DFT results

hexagonal AlTi2(10-10) surface (space group P6_3/mmc, No. 194), thickness t = 11.7 Å by DFT (LDA) (remark: doubtful: it includes the strain energy of another functional's geometry) -> surface energy σ 2.5 J/m²
monoclinic GaAl3Ag4Te8 (space group Cm, No. 8) by DFT (r2SCAN) -> mean Al–neighbor distance (4 nearest neighbors) 2.667 Å, mean Ga–neighbor distance (4 nearest neighbors) 2.686 Å
monoclinic ScGe2 (space group C2/c, No. 15), substitutional silicon on the germanium site (SiGe) (site 2 of 3), substituted fraction x = 1/32 by DFT (r2SCAN) -> lattice constant a 5.398 Å, cell length b 5.396 Å, lattice parameter c 15.35 Å, average of the 8 shortest interatomic distances from the doping site 2.782 Å, change in average atomic volume -0.268 %
Sc3Se (space group I-4) by DFT (r2SCAN) -> N(E) within ~0.4 eV of EF 1.092 states/eV per atom
pyrite IrO2, substitutional carbon on the oxygen site (CO), substituted fraction x = 1/16 by DFT (r2SCAN) -> lattice constant a 4.887 Å, average of the 3 shortest interatomic distances from the doping site 1.945 Å, change in average atomic volume 0.350 %
Sc2Se3 (space group P-3m1), sheet, 1 layer by HSE06+D3 -> calculated band gap 2.3 eV; vs experimental value: bulk Sc2Se3 (Fddd): band gap = 2.13 eV
monoclinic Pd8NbTi2(100) surface (space group C2/m, No. 12), thickness t = 13.2 Å by DFT (r2SCAN) -> N(E) within ~0.2 eV of EF 0.663 states/eV per atom
triclinic SnCdPAs (space group P1, No. 1), substitutional bismuth on the phosphorus site (BiP), substituted fraction x = 1/10 by CAM-B3LYP -> calculated largest eigenvalue gap in the neighborhood of the Fermi level 2.710 eV, calculated energy separation between the highest filled and lowest empty states 2.710 eV